First-principles data

Q: What does HSE give for polar orthorhombic (Pca21) ZrO2 with S on 1.56% of the anion sites (Zr32O63S cell at its equilibrium lattice parameters) (remark: not checked against measurements)?
A: The ⟨ε∞⟩ is 4.79.

Q: What does r²SCAN on HSE06 geometries give for iridium replacing zirconium in monoclinic zirconium(IV) oxide (charge +2, spin 3/2, about C1 symmetry, nucleus: Zr with 7 O at 2.04 to 2.25 Å, 3.23 Å from the atom with the most spin) (remark: hardly checked against measurements for such a metal; the isotropic part is numerically unsure by about 3 MHz; the isotropic part lacks core polarization; in a test radical the isotropic part was over 25% off the all-electron value)?
A: The isotropic hyperfine parameter a for zirconium-91 is -5.44 MHz.

Q: What does r²SCAN+rVV10 give for sub-stoichiometric tetragonal Hf0.5Zr0.5O2 (P42/nmc) with 1.56% uncompensated vacancies on O sites (polar-phase (111) in-plane lattice, ε∥ = -2%, this phase in its lowest-energy epitaxial orientation, single quasirandom Hf16Zr16O63 supercell) (remark: the tetragonal cell is distorted, and is tetragonal only on average)?
A: The average AIM (Bader) charge of O is -1.35 e.

Q: What does r²SCAN on PBEsol geometries give for randomly distributed substitutional Ag on Mo sites in cubic molybdenum (Mo) (Im-3m) (6.0 defects per 100 lattice sites)?
A: The g(EF), electronic density of states per atom at the Fermi level is 0.57 states/(eV atom).

Q: What does DD-RSH-CAM give for germanium replacing arsenic in luzonite AlGa3As4 (ordered alloy) (remark: may be too deep; this method missed its lab check)?
A: The acceptor level (0/1−) above Ev is 0.35 eV and the acceptor level (0/1−) below Ec is 1.55 eV.

Q: What does r²SCAN+rVV10 give for the band of the rock of CH3 bonded to Ga (the 2nd highest in wavenumber of 3 such; 2 modes per cell) at the reacting site after the step Ga(CH3)3(g) → Ga(CH3)2* + CH3* (at two bonded surface atoms (bare Si and bare Si)) on otherwise H-terminated Si(110) (1.3 nm² per periodic cell) (remark: the product may have lower forms)?
A: The intensity-weighted harmonic frequency ΣI_iω_i/ΣI_i is 693 cm⁻¹ and the harmonic wavenumber after deuteration (H → D) is 535 cm⁻¹.

Task: estimate the rev-vdW-DF2 on r²SCAN+rVV10 geometries result for the reaction Mg-O + NH3 → Mg-NH2 + H-O of one molecule with one Mg-O bond in CaMgSi2O6 with an amorphous structure (at one 2.19 Å bond picked as typical, with the attacked Mg bonded to 6 O, and the leaving O to 1 Si, 2 Mg and 1 Ca at angles of 93°, 113° and 138° to the bond) (remark: the same calculation in r2SCAN+rVV10 missed its lab check on reaction energies; a learned potential made the glass; other bonds change too; the search is unsure in glasses with a metal).
Answer: product-state energy with the free molecule plus empty glass as the zero of energy (negative = more stable) 1.70 eV

Task: estimate the r²SCAN+rVV10 result for one N2 molecule in TiSi2O6 with an amorphous structure (energetically preferred site in one glass model, centered 3.13 Å from the nearest atom of the unperturbed network, closest approach N–O at 3.10 Å) (remark: not checked against measurements; a learned potential made the glass).
Answer: incorporation energy relative to the isolated gas species (negative if bound) -0.30 eV and ΔZPE of dissolution 0.02 eV

Q: What does HSE06 on r²SCAN geometries give for an In atom (bonded to 5 O; 3.15 Å from the defect) at an O vacancy holding two H (charge 0; as two H on metals; the missing O was bonded to 3 In and 1 Zn; nearest metals In at 2.0 Å, In at 2.1 Å, Zn at 2.5 Å, In at 2.6 Å and Zn at 3.2 Å) in amorphous In-Ga-Zn oxide (In:Ga:Zn = 2:1:3) (remark: such values missed their lab check, which had only other elements; a learned potential made the glass)?
A: The quadrupole coupling constant C_Q of ¹¹⁵In is 197 MHz.

Q: What does r²SCAN give for an O atom (bonded to 2 In and 1 Ga; 2.79 Å from the defect) at interstitial H (charge -1; as H on metal; nearest metals In at 1.9 Å, In at 2.0 Å, Ga at 2.7 Å, In at 3.1 Å and Zn at 3.2 Å) in non-crystalline In–Ga–Zn oxide with [In]:[Ga]:[Zn] = 2:3:1 (remark: not checked against measurements; a learned potential made the glass; usually not the lowest form at this charge; includes a lasting rearrangement of the glass; without the cell's charged background, about 0.2 eV higher per unit of positive charge; with the core hole its sign may differ)?
A: The O 1s binding energy shift in the initial-state approximation, relative to the O mean in the pristine film is -0.09 eV and the ΔEB(O 1s, initial state) with respect to the same site in the defect-free cell is -0.06 eV.

Q: What does harmonic transition-state theory on optB88-vdW//rev-vdW-DF2 give for the reaction Ti(CH3)2(Cp)* → Ti(CH3)2* + (Cp)* on Si/Ti-terminated C54-TiSi2(131) (axes a < b < c) (remark: the same calculation in rev-vdW-DF2 missed its lab check on barriers; a much lower path may exist; DFT didn't follow the whole path)?
A: The log10(k1/s⁻¹), forward step, T = 200 °C is -0.7, the log10(k1/s⁻¹), forward step, T = 300 °C is 1.8, the log10(k1/s⁻¹), forward step, T = 400 °C is 3.5 and the lg(k_rev/s⁻¹) at 300 °C, site-normalised, unit coverages is -3.8.

Q: What does HSE give for C migration by the vacancy mechanism in α-quartz GeO2 (P3121) (path: the lowest for long-range travel along one line, on O's site, paired with a vacancy of O, charge -2) (remark: a rival form or path lies close; not checked against measurements)?
A: The migration volume (positive if pressure raises the barrier) is 9.2 Å^3, the strain derivative of the migration barrier for biaxial strain in the (001) plane (tensile positive) is -67 meV/%, the (∂Em/∂ε)_min over orientations, uniaxial stress along [100], tension positive is -109 meV/% and the maximum strain derivative of the migration barrier over orientations, uniaxial stress along [100] (tensile strain positive) is 39 meV/%.

Q: What does HSE give for an iron–germanium defect pair (Fe_Ga–Ge_Ga) in β-gallium sesquioxide (C2/m) (charge +1, spin 5/2, on the Ga site with 4 O at a mean 1.84 Å and the Ga site with 6 O at a mean 2.00 Å, about C1 symmetry, nucleus: O with 2 Ga at 1.84 to 1.93 Å and 1 Fe at 1.95 Å, 1.95 Å from the atom with the most spin)?
A: The ¹⁷O A-tensor eigenvalue of smallest magnitude is -9.48 MHz, the ¹⁷O HFC principal value Aii (second largest in magnitude) is -12.0 MHz, the ¹⁷O HFC principal value Aii (greatest in magnitude) is -17.9 MHz and the core correction A1c to the ¹⁷O Fermi-contact hyperfine coupling is 3.54 MHz.

Task: estimate the r²SCAN result for cobalt diffusion by exchange with a vacancy in trigonal Al3Ni2 (P-3m1) (substituting for Al, as a complex with a vacant Al site) (remark: this method missed its lab check; an upper bound).
Answer: Ea for diffusion at constant cv 1.02 eV

Q: What does r²SCAN give for an O atom (of a hydroxyl; neighbours In at 2.19 Å (which has 6 O), In at 2.23 Å (5 O), In at 2.23 Å (5 O); H at 0.986 Å; 0.99 Å from the defect) at interstitial H (charge +1; as a hydroxyl; nearest metals Zn at 2.3 Å, In at 2.6 Å, In at 2.7 Å, In at 2.7 Å and In at 2.8 Å) in amorphous oxide of In and Zn in the atomic ratio 2:1 (remark: such values missed their lab check; a learned potential made the glass; the structure isn't a minimum in HSE06)?
A: The oxygen-17 quadrupolar coupling C_Q is -5.19 MHz and the EFG asymmetry parameter η is 0.60.

Task: estimate the LAK on r²SCAN geometries result for a Zn atom (bonded to 4 O; to 5 O without the defect; 2.28 Å from the defect) at an O vacancy (charge +2; the missing O was bonded to 1 In, 1 Ga and 2 Zn; nearest metals Zn at 2.1 Å, Zn at 2.3 Å, Ga at 2.3 Å, In at 2.6 Å and Ga at 2.9 Å) in non-crystalline In–Ga–Zn oxide with [In]:[Ga]:[Zn] = 1:1:4 (remark: such values missed their lab check; a learned potential made the glass).
Answer: nuclear quadrupole coupling constant C_Q of ⁶⁷Zn 15.7 MHz

Task: estimate the TASK result for tetragonal Ni4W (I4/m) (remark: not checked against measurements).
Answer: SF, summed over both spins 25.0 Å⁻², average Fermi velocity 2.89 ×10⁵ m/s and g(EF), electronic density of states per atom at the Fermi level 0.813 states/(eV atom)

Q: What does r²SCAN+rVV10 give for the band of the O-H stretch of weakly hydrogen-bonded OH bonded to Si (one mode per cell) at the reacting site before the step O-MoOCl3* + H2S → O-MoOCl2(SH)* + HCl (earlier: MoOCl4 binds at O-H and loses Cl as HCl) on alpha-cristobalite SiO2 (101) surface carrying 4.9 × 10¹⁴ single silanols/cm² (1.6 nm² per periodic cell) (remark: not checked against measurements)?
A: The IIR per cell (E ⊥ surface) is 42 km/mol.

Task: estimate the r²SCAN on HSE06 geometries result for Ge on Si's site next to Hf on Si's site in β-Si3N4 (P63/m) (charge -1, spin 1/2, about C1 symmetry) (remark: this charge is never the stable one).
Answer: total spin population on the Ge atoms 0.00 electrons, total spin population on the Hf atoms 0.36 electrons, total spin population on the N atoms 0.31 electrons and total spin population on the Si atoms 0.33 electrons

Task: estimate the RPBE at r²SCAN's lattice result for a beryllium–sulfur defect pair (Be_Ga–S_As) in zinc-blende gallium monoarsenide (charge 0, C3v symmetry, local vibrational mode: the highest of 2, 2-fold degenerate).
Answer: ω_harm (64-site cell, 1 k-point) 500 cm⁻¹

Task: estimate the rev-vdW-DF2 result for the reaction Al(N(CH3)2)2(Cp)* → Al(N(CH3)2)2* + (Cp)* on Al/Cu-terminated η2-CuAl(001) (axes b < c < a) (remark: this method missed its lab check; the barrier may be too low, as DFT didn't follow the whole path).
Answer: saddle-point energy with respect to the gaseous reactant -2.42 eV

Task: estimate the r²SCAN+rVV10 on rev-vdW-DF2 geometries result for an ordered monolayer of the sulfonic acid C18H38O3S (R-SO3H → RSO3* + H*, R = octadecyl, H* on a surface anion) on bare rutile TiO2(110) (5.23 molecules per nm², 2 per cell) (remark: this kind of calculation missed its lab check; sensitive to the slab's thickness; such changes were mostly too negative; not every molecule is bonded to the surface; protons moved, so the layer isn't quite the equation's product).
Answer: change in work function after coating, taken as the vacuum-level step with band bending neglected -0.99 eV

Task: estimate the HSE result for V_Si near the polar-face nitrided SiO2–4H-SiC interface (1.3 Å into the 4H-SiC from interface 2, the C face, (000-1), of 4H-SiC against nitrided SiO2, at a site bonded to 2 C + 2 N) (remark: one site in one model; the defect moves or rebonds away from this site; this method missed its lab check).
Answer: Fermi contact term of the C-13 hyperfine interaction on the highest-spin-density atom, charge state +1 102.6 MHz

Task: estimate the B2GP-PLYP-D3(BJ)//ωB97X-D3(BJ) result for the gas-phase dissociative electron attachment e⁻ + VO(OEt)3 → VO(OEt)2 + OEt⁻ (remark: not checked against measurements).
Answer: thermodynamic energy threshold E_thr at 0 K 2.49 eV